Simulation summary

| Formula | Symmetry | Method | Remark | Mean atomic volume [A^3/atom] |
|---|---|---|---|---|
| Au2SrSiSe4 | I222, orthorhombic | PET-OMAD-S (machine-learned potential) | doubtful: it relaxed to a cell whose proportions differ from the given one's by over 8% | 25 |
| Pb6STe5 | P-3m1, trigonal | PBEsol | - | 32 |
| Al3PdCa3Ge2 | P-62m, hexagonal | MACE-MPA-0 (machine-learned potential) | - | 21 |
| AuVNb | Cmmm, orthorhombic | HSE12 | - | 16 |